Simulation summary

At the r2SCAN+rVV10 level, C5H6O4S3 (C2/c, monoclinic) shows a mean Bader charge (C) of 0.49 e, a mean Bader charge (H) of 0.30 e, a mean Bader charge (O) of -1.25 e and a mean Bader charge (S) of 0.24 e.

According to DFT-r2SCAN, Ca4MgZnIn2 (R-3m) has a quadrupole coupling size (Zn) of 2.11 MHz, a highest NQR line (Zn) of 0.634 MHz, a field gradient Vzz (In) of 0.67 ×10²¹ V/m², a field gradient's asymmetry (In) of 0.00, a quadrupole coupling size (In) of 12.6 MHz and a highest NQR line (In) of 2.10 MHz.